Computed values

amorphous Fe67Si10B23 (at.%) was studied in r²SCAN (remark: a learned potential made the glass), where its density equals 6.911 g/cm³, its mean coordination equals 11.9, its mean bond length equals 2.440 Å and its formation energy equals -0.0494 eV/atom.